The reaction O-H* + HfCp(NMe2)3 → O-Hf(C5H5)(NMe2)2* + HNMe2 (HfCp(NMe2)3 = (cyclopentadienyl)tris(dimethylamido)hafnium) at a full inhibitor layer of 1,2,4-triazole (bound by triazole + OH* → C2H2N3* + H2O; 4.2 per nm²), less one molecule per cell, on amorphous HfO2 with 6.7 OH per nm² (1.19 nm² cell) was studied in r²SCAN+rVV10 (remark: not checked against measurements; a surface atom is drawn up, over an unknown barrier; one patch of a glass that a learned potential made), where its adsorbed-product state energy with respect to the isolated reactants equals -1.09 eV and its reaction energy between isolated reactants and isolated products equals -0.60 eV.